Calculated properties

Formula	Space group	System	Method	Remark	Result
HfFePtAl	F-43m	(110) surface, 6.6 Å film	mBEEF	doubtful	density of states within about 0.2 eV of the Fermi level 0.605 states/eV per atom
Sr2Ni3 intermetallic	-	thin film exposing the (100) face, roughly 8 angstroms thick	SOGGA	-	density of states within about 0.2 eV of the Fermi level 1.192 states/eV per atom
Fe3Ni5 intermetallic	R3m	-	PBEsol	-	density of states within about 0.2 eV of the Fermi level 1.242 states/eV per atom; spin polarisation near the Fermi level -50.63 %; largest spin moment on one atom 2.458 μB
IrPd3 intermetallic	I4/mmm	(100) slab, 5.8 Å thick	vdW-DF-cx	-	density of states within about 0.2 eV of the Fermi level 1.906 states/eV per atom
LaCoPdP2 (lanthanum cobalt palladium phosphide)	P4/nmm	(110) slab, 6.2 Å thick	r2SCAN	-	density of states within about 0.2 eV of the Fermi level 0.646 states/eV per atom
EuGa2Al2 intermetallic	I4/mmm	(100) slab, 8.4 Å thick	PBEsol	doubtful	density of states within about 0.2 eV of the Fermi level 0.958 states/eV per atom
(100)-oriented CrB-type YGe surface	-	10.6 Å thick	r2SCAN+rVV10	-	density of states within about 0.2 eV of the Fermi level 0.655 states/eV per atom
La2InGe (lanthanum indium germanide)	Amm2	(010) slab, 4.6 Å thick	HSE06	doubtful	density of states within about 0.2 eV of the Fermi level 0.854 states/eV per atom
Hf4Zr2CN5	C2/m	(010) surface, 9.6 Å film	r2SCAN	-	density of states within about 0.2 eV of the Fermi level 0.367 states/eV per atom
(010)-oriented InGa2N2As surface	Imm2	5.4 Å thick	vdW-DF3-opt2	-	density of states within about 0.2 eV of the Fermi level 0.233 states/eV per atom
BaPdGe3 (barium palladium germanide)	-	thin film exposing the (100) face, roughly 9 Å in thickness, outermost Pd sites occupied by Pt	vdW-DF3-opt2	doubtful	density of states within about 0.2 eV of the Fermi level 0.415 states/eV per atom
NaZrS2	R-3m	-	TM	-	density of states within about 0.2 eV of the Fermi level 0.415 states/eV per atom; mean Fermi velocity 4.905 10⁵ m/s
(110)-oriented ordered CoNiGe0.5Si1.5 surface	Fmm2	11.0 Å thick	PBEsol	-	density of states within about 0.2 eV of the Fermi level 0.576 states/eV per atom; largest spin moment on one atom 0.200 μB
TaNbCo intermetallic	Fmmm	(110) slab, 4.3 Å thick	r2SCAN+rVV10	-	density of states within about 0.2 eV of the Fermi level 1.185 states/eV per atom
Pt3Ni4 intermetallic	Immm	(010) slab, 8.9 Å thick	BEEF-vdW	-	density of states within about 0.2 eV of the Fermi level 1.432 states/eV per atom; spin polarisation near the Fermi level -66.28 %; largest spin moment on one atom 0.818 μB
CaRuCoSi2 (calcium ruthenium cobalt silicide)	I-4m2	-	r2SCAN	-	density of states within about 0.2 eV of the Fermi level 0.528 states/eV per atom
TiNi4Al5	P4/mmm	-	PBEsol	-	density of states within about 0.2 eV of the Fermi level 0.492 states/eV per atom
BaAuSn intermetallic	-	thin film exposing the (100) face, ~10 Å thick, indexed on the ordered crystal's axes	PBEsol	-	density of states within about 0.2 eV of the Fermi level 0.455 states/eV per atom
YHf2N3	P-3m1	(11-20) surface, 9.7 Å film	HSE06	-	density of states within about 0.2 eV of the Fermi level 0.244 states/eV per atom
FeCoSn4 intermetallic	I422	(100) slab, 6.3 Å thick	HSE06	-	density of states within about 0.2 eV of the Fermi level 0.339 states/eV per atom; spin polarisation near the Fermi level -18.74 %; largest spin moment on one atom 2.740 μB
(101)-oriented Ti6CSb2 surface	Fm-3m	14.3 Å thick	BEEF-vdW	-	density of states within about 0.2 eV of the Fermi level 1.090 states/eV per atom
Mg2Rh3Si (magnesium rhodium silicide)	Cmmm	(010) slab, 12.7 Å thick	PBEsol	-	density of states within about 0.2 eV of the Fermi level 0.363 states/eV per atom
Pd4Cu intermetallic	I4/mmm	(110) slab, 5.8 Å thick	BEEF-vdW	doubtful	density of states within about 0.2 eV of the Fermi level 1.788 states/eV per atom
HfGe (hafnium germanide)	Fm-3m	(001) slab, 21.5 Å thick	r2SCAN+SOC	-	density of states within about 0.2 eV of the Fermi level 0.178 states/eV per atom